DFT results

When AlAs4In4P (space group Cm) is calculated with r²SCAN, the shortest bond length from P to its first coordination sphere is 2.447 angstrom and the d_max from P to its first coordination shell is 2.578 angstrom.